We ran AMSET in r2SCAN with spin-orbit coupling on zinc-blende beryllium telluride (temperature: 300, carriers: holes, doping: 19) and found that its Seebeck coefficient calculated with AMSET at 300 K and a hole concentration of 10¹⁹ cm⁻³ is 249 μV/K.
When BeRu2Si [Fm-3m] is calculated with linear response in r2SCAN, the EPC constant λ calculated with r2SCAN is 0.45.
When Cd2Au3Nb2 [I4/mmm] is calculated with r2SCAN+rVV10, the ωp (maximum over directions) is 5.82 eV and the plasma frequency spread Δωp (max − min) is 1.17 eV.
We ran r2SCAN+rVV10 on thallium(I) metaphosphate (TlPO3) [P-421c] and found that its volume per atom is 15.5 Å³ per atom.